Formula  Space group  System  Method  Remark  Result  expt.
intermetallic TaTiW2  Pmmm, orthorhombic  -  WC  -  density of states within about 0.2 eV of the Fermi level 1.250 states/eV per atom; mean Fermi velocity 4.423 10⁵ m/s  -
hafnium titanium silicide HfTiSi2  Pmc21, orthorhombic  uniaxial strain ε = +1.2% along [100]  PBEsol  -  calculated band gap 0.00 eV  -
Cs2SBrF6  Fm-3m, cubic  -  PBEsol  -  density of states within about 0.2 eV of the Fermi level 0.398 states/eV per atom  -
Ba3SnO4  -  sheet, -1% uniaxial strain along a shortest lattice vector  PBEsol  doubtful  ionization potential 3.54 eV  -
Ga2InSbAs2  P3m1, trigonal  -  PET-OMAD-S (machine-learned potential)  -  bulk modulus 51 GPa  -
scandium aluminum nitride ScAl5N6  C2/m, monoclinic  uniaxial ε_[010] = +2%, ε⊥ = 0  mBJ  -  hole mass (harmonic mean over directions) 0.629 m_e  -
In6PAs5  Pm, monoclinic  -  MACE-MPA-0 (machine-learned potential)  -  elastic Debye temperature 222.1 K  -
GeZr2TiO8  Pmm2, orthorhombic  -  PBE  doubtful: it includes the strain energy of another functional's geometry  formation energy -2.65 eV/atom  -
carbon (C)  Fd-3m, cubic  biaxially strained by +0.5% in the (111) plane  AIREBO (force field)  -  lowest optical phonon at the zone centre (negative if imaginary) 1609 cm⁻¹  -
TaNb2Fe9  P63mc  -  PBE  -  formation energy -0.12 eV/atom  -
intermetallic ZrNbRe2  C2/m, monoclinic  -  r2SCAN  -  density of states within about 0.2 eV of the Fermi level 0.524 states/eV per atom; mean Fermi velocity 6.321 10⁵ m/s  -
iridium disulfide (IrS2)  Pa-3, cubic  -  rev-vdW-DF2  -  density of states within about 0.4 eV of the Fermi level 0.666 states/eV per atom  -
Ta3NbV2N6  P321  -  PET-OMat-S (machine-learned potential)  -  volume 10.9 Å³/atom  -
hexagonal close-packed ruthenium  -  -  rev-vdW-DF2  doubtful  mean Fermi velocity 6.425 10⁵ m/s  -
lithium copper manganese oxide LiCuMn2O4  P-1, triclinic  biaxially strained by -2.4% in the (001) plane  PET-OMat-S (machine-learned potential)  -  volume 11.6 Å³/atom  -
BeSe  P63/mmc  -  PBEsol  -  bulk modulus 95 GPa  BeSe (F-43m): bulk modulus 92.2 GPa